DFT results

Task: estimate the r²SCAN result for BaAg$_{2}$ZrSe$_{4}$ (space group #3).
Answer: volume per atom 31.5 A^3/atom

Q: What does r²SCAN give for monoclinic MnSb$_{2}$S$_{4}$?
A: The magnetic moment per atom is 0.00 Bohr magnetons per atom.